## the transition state for diffusion of H into the Si/Ti-terminated Ti5Si3(0001) surface, the most weakly bound atom of an adsorbed layer of 10.4 H atoms/nm² (5 per cell), with the others left on the surface, between its most stable site up to 2.15 Å deep and that 2.15 to 4.3 Å deep
rev-vdW-DF2 results
z(H) − z(top atoms of clean surface): -2.65 Å
H–Ti NN distance: 1.84 Å
minimum separation between this H and the remaining H adatoms: 3.12 Å
Bader net atomic charge Q(H): -0.71 e

## H in place of one Cu atom 1.8 Å below the Cu(100) surface, H sits at the side of the vacancy, whose formation is included
rev-vdW-DF2 results
z(H) − z(top atoms of clean surface): 0.49 Å
H off-centering distance: 2.24 Å
H–Cu NN distance: 1.83 Å
Bader net atomic charge Q(H): -0.26 e
max. host atom displacement: 0.05 Å

## interstitial H atom beneath the TaSi2(10-12) surface with Si termination, H coverage 9.8 atoms/nm² (10 per cell), most weakly bound atom at its most stable subsurface site within 2.15 Å of the surface, the rest staying adsorbed
rev-vdW-DF2 results
remark: metastable, as a structure with another adatom moved lies lower
z(H) − z(top atoms of clean surface): -1.84 Å
H–Ta NN distance: 1.87 Å
H–Si NN distance: 1.88 Å
minimum separation between this H and the remaining H adatoms: 3.66 Å
Bader net atomic charge Q(H): -0.54 e

## interstitial H atom beneath the Ru(10-11) surface, H coverage 15.1 atoms/nm² (10 per cell), most weakly bound atom at its most stable subsurface site within 2.15 Å of the surface, the rest staying adsorbed
rev-vdW-DF2 results
z(H) − z(top atoms of clean surface): -1.01 Å
H–Ru NN distance: 1.86 Å
minimum separation between this H and the remaining H adatoms: 2.46 Å
Bader net atomic charge Q(H): -0.18 e

## H-doped W(100) (one substitutional dopant, site 4.6 Å below the surface), H relaxed to one side of the vacancy, including the energy of vacancy formation
rev-vdW-DF2 results
z(H) − z(top atoms of clean surface): -4.63 Å
H off-centering distance: 1.28 Å
H–W NN distance: 1.90 Å
Bader net atomic charge Q(H): -0.35 e
max. host atom displacement: 0.06 Å